DFT-PBEsol predicts that tetragonal Hf2Nb2C3 (space group No. 139) (remark: without LO-TO splitting) has a highest Γ-point phonon frequency of 706 cm-1.
DFT-r2SCAN gives cubic CuMo3 (space group No. 221) a density of states within about 0.2 eV of the Fermi energy of 0.518 states/eV per atom and a ⟨vF⟩ of 6.883 10⁵ m/s.
DFT (LDA) gives YTe (space group P-6m2) a calculated energy band gap of 0.00 eV. In experiments on YTe (Fm-3m), the band gap is 0 eV (a metal, no gap).
DFT-PBEsol gives cubic NbW (space group No. 221) (using the WMo cell parameters) (remark: without LO-TO splitting) a highest Γ-point phonon frequency of 262 cm-1.